Crystal, Case, Method, Remark, Result
α-quartz SiO2(10-10) with 7.6 vicinal silanols per nm², "etch step (*O)SiF3 + HF(g) + H2O(g) → *OH + H2O(g) + SiF4(g) (HF breaking the last Si-O back bond, with H2O as the proton's relay; once the site has reacted with 2 HF), 1.31 nm² cell", RPBE//r²SCAN+rVV10, r2SCAN+rVV10 missed its lab check on barriers; a higher saddle may lie on the way; a lower path may exist; the saddle covers only a later part of the step, E(TS) − E(adsorbed reactants) 1.68 eV; saddle-point energy relative to the separated-reactant asymptote 1.13 eV
amorphous Si3N4 slab bearing 4.3 NH2 and 4.3 NH per square nanometer of surface, "etch step (*N)3Si(NH2) + HF(g) → (*N)3SiF + NH3(g) (HF replacing NH2, with a neighbouring group of the surface as the proton's relay), at the Si that starts bonded to N at 1.72, N at 1.75, N at 1.77 and N at 1.77 Å, whose 1.72 Å bond breaks, 1.16 nm² cell", r²SCAN+rVV10, "this method missed its lab check on barriers; its edge-sharing tetrahedra may be unusually reactive; one patch of a glass that a learned potential made; one site of one small amorphous model; the surface is metastable, as it has a lower form", "E(TS) − E(adsorbed reactants) 1.27 eV; saddle-point energy relative to the separated-reactant asymptote 0.26 eV; ΔE‡_rev (adsorbed products → TS) 1.56 eV; max(E_later − E_earlier) over all pairs of states on the reaction pathway, desorption included 1.27 eV"